Calculated properties

[transition-state theory on rev-vdW-DF2//r²SCAN+rVV10] bare tungsten(110), Si2Cl6 adsorbed on a full inhibitor layer of butanethiol (bound by BuSH → C4H9* + S* + ½ H2; 2.7 per nm²), 1.48 nm² surface unit cell, gas-phase pressure of 10 Pa (remark: not checked against measurements; with estimated vibrations): lg θeq for molecular adsorption at 400 °C, with no reactions considered = -9.3
[transition-state theory on optB88-vdW//r²SCAN+rVV10] amorphous SiO2 with 4.1 OH/nm², MoO2Cl2 adsorbed on a full inhibitor layer of 1,2,4-triazole (bound by triazole + OH* → C2H2N3* + H2O; 3.4 per nm²), less one molecule per cell,, 1.45 nm² surface unit cell, gas-phase pressure of 10 Pa (remark: not checked against measurements; one patch of a glass that a learned potential made; the slab has a lower form; with estimated vibrations): lg θeq for molecular adsorption at 400 °C, with no reactions considered = -5.3